{"compound": "Zn4Si8O17(BO3)2", "space_group": "#5", "method": "r2SCAN", "E_form [eV per atom]": -2.64}
{"compound": "K5Sr2O2", "space_group": "#121", "method": "time-dependent r²SCAN", "TDDFT principal electron energy-loss peak position [eV]": 2.8}
{"compound": "Zr5C4O", "space_group": "R-3m", "method": "r2SCAN", "line resistivity at 8 nm linewidth and 300 K (square cross-section, r2SCAN with any spin-orbit coupling correction) [uOhm cm]": 55.6, "electron transport relaxation time τtr at 300 K (Drude model, r2SCAN, incl. any SOC correction) [fs]": 3.9, "r2SCAN Ziman electron-phonon resistivity at 77 K, SOC-corrected where applicable [uOhm cm]": 7.49, "Drude plasma frequency from r2SCAN, SOC-corrected where applicable [eV]": 4.42, "temperature coefficient of the phonon-limited resistivity at 300 K (r2SCAN, with any spin-orbit correction) [% per K]": 0.408, "ratio of the largest to the smallest principal resistivity": 1.99}
{"compound": "Fe2Rh3Sn", "space_group": "#65", "method": "r2SCAN", "net spin moment [μ_B/atom]": 0.00}
{"compound": "V2SiO5", "space_group": "#70", "system": "(101) facet", "method": "r2SCAN", "surface energy [J m⁻²]": 1.49}
{"compound": "ScSbO4", "space_group": "#13", "system": "(11-1) facet", "method": "r2SCAN", "surface energy [J m⁻²]": 1.21}
{"compound": "AgZnAuSiTe4", "space_group": "#82", "system": "(110) facet", "method": "r2SCAN", "surface energy [J m⁻²]": 0.35}
{"compound": "Y3AgCuAuTe6", "space_group": "#1", "method": "HSE06", "net spin moment [μ_B/atom]": 0.00}